Q: What does r²SCAN give for NbTiO₃N [P1]?
A: The atomic volume is 10.2 Å³/atom.

Task: estimate the r²SCAN result for the (312) face of intermetallic Mn₂NiBe [P4/nmm].
Answer: work function 4.05 eV

Q: What does Boltzmann equation in PET-MAD, on a structure that the potential relaxed and DFT didn't give for ZnPtS2 [P42/mmc] (temperature: 300)?
A: The isotropic average of the lattice thermal conductivity κ_l at 300 K from MLP-based BTE calculations is 30.40 W m-1 K-1, the largest principal value of the lattice thermal conductivity tensor at 300 K (machine learning interatomic potential, phonon BTE) is 37.36 W m-1 K-1, the Boltzmann-transport lattice thermal conductivity κ_l along the poorest-conducting direction at 300 K from a machine-learned force field is 16.47 W m-1 K-1, the MLIP-based Boltzmann-transport lattice thermal conductivity anisotropy (highest/lowest direction) at 300 K is 2.27, the mean lattice contribution to the thermal conductivity at 300 K with all elements monoisotopic (Boltzmann equation, machine-learnt potential) is 32.28 W m-1 K-1 and the mean relative phonon linewidth at 300 K (BTE, machine-learning potential) is 0.50 %.

Task: estimate the r²SCAN result for ordered ScGa₀.₄Al₂.₆ [P4/m].
Answer: heat of formation -0.49 eV/atom

Q: What does PBEsol, with HSE06's band energies give for K2PtH4 [P4/mmm] (carriers: electrons)?
A: The share of electron resistivity from LA and TA phonon scattering (nearest 5%) is 0.00 % and the n-type density-of-states effective mass from HSE06 bands is 0.42 mₑ.

Task: estimate the r²SCAN, at 300 K with vibrations result for Lu3Au3Sb4 [I-43d].
Answer: mean atomic volume at T = 300 K (r²SCAN, lattice vibrations included) 23.79 Å³/atom

Q: What does r²SCAN+rVV10 give for tin antimonide (SnSb₄) [R3̄m]?
A: The heat of formation is 0.03 eV/atom.

Q: What does r²SCAN give for GeAs [Cmcm]?
A: The atomic volume is 21.4 Å³/atom.